We ran HISS+SOC on Ti3Te4 (R-3) (+2% biaxial strain in the (0001) plane) and found that its V/N is 28.3 Å³/atom.
When AlInSrS4 (P4/nbm) is calculated with hybrid DFT (HSE06), the E_f is -1.42 eV per atom.
We ran PBEsol+DMFT on SnAl5Pd3Ru3 (Cmm2) (+1% biaxial strain in the (001) plane, other dimensions held) and found that its largest screened d-shell local moment in the paramagnetic phase is 0.061 Bohr magnetons, its largest instantaneous d-shell moment m_inst is 1.378 Bohr magnetons and its quasiparticle mass enhancement 1/Z is 1.053.
When YLuAu4O8 (I-4) (on the lattice of YLuCu4O8) is calculated with DFT (r2SCAN), the electronic density of states near the Fermi level (within about 0.4 eV) is 0.501 states/eV per atom.
We ran MACE-MPA-0 (machine-learned potential) on Ba4PBiO (I4mm) and found that its Hill shear modulus is 15.99 GPa, its isotropic Young's modulus in the Voigt–Reuss–Hill (VRH) scheme is 41.42 GPa, its elastic stiffness coefficient c11 is 56.36 GPa, its elastic stiffness coefficient c12 is 26.42 GPa, its elastic stiffness coefficient c13 is 18.38 GPa and its elastic stiffness coefficient c33 is 63.99 GPa.
When CoNbTa2Zr2 (C2/m) (+1% uniaxial strain along [001]) is calculated with PET-OMAD-S (machine-learned potential), the ΔE vs. the undeformed cell is 0.506 meV atom⁻¹ and the longitudinal stress in uniaxial tension (+) or compression (−) is 0.913 GPa.
We ran DFT (r2SCAN) on LaScPtCoZn4 (Amm2) and found that its electronic density of states near the Fermi level (within about 0.2 eV) is 0.548 states/eV per atom.
We ran PET-MAD-S 1.6 (machine-learned potential) on InAgCdMgS4 (Cm) and found that its V/N is 24.3 Å³/atom.
When HfFe4Al (F-43m) (spins up-up-down-down) is calculated with DFT (r2SCAN), the electronic density of states near the Fermi level (within about 0.2 eV) is 0.969 states/eV per atom and the largest atomic spin magnetic moment is 1.898 Bohr magnetons.
We ran MACE-MPA-0 (machine-learned potential) on CaPb4O5 (I4/m) and found that its elastic stiffness coefficient c44 is 28.38 GPa, its polycrystalline Poisson's ratio ν (Hill average) is 0.307, its polycrystalline longitudinal elastic wave velocity vl is 3.078 km/s, its polycrystalline transverse sound velocity is 1.624 km/s and its Debye temperature (elastic) is 201.9 K.
We ran r²SCAN+D3(BJ) on Ga8Se5S3 (P3m1) and found that its effective mass of electrons is 0.23 mₑ.
When TaCrSr2O6 (P4/mbm) is calculated with DFT (PBEsol) (remark: not the ground state), the reflectance at 589 nm is 20.68 %, the 589 nm refractive index is 2.665, the 589 nm extinction coefficient is 0.088, the 193 nm refractive index is 1.755 and the 193 nm extinction coefficient is 1.254.
We ran DFT (r2SCAN) on Sn5Ge10Pb (P3m1) (-2% biaxial strain in the (0001) plane) and found that its calculated energy band gap is 0.00 eV.
When NaCa3Ta4N8 (R-3m) is calculated with DFT (r2SCAN), the unit-cell parameter a is 6.298 Å, the length of lattice vector c is 16.75 Å, the density is 8.479 g/cc, the average distance from each atom to its closest neighbor is 2.223 Å, the shortest Na–neighbor distance in the first coordination shell is 2.450 Å and the longest Na bond length in the first coordination shell is 2.450 Å.
When PtTi2S6 (P-3m1) is calculated with r²SCAN+D3(BJ), the V/N is 19.1 Å³/atom.
We ran DFT (r2SCAN) on Ga2CuPS2 (I-4m2) and found that its V/N is 19.2 Å³/atom.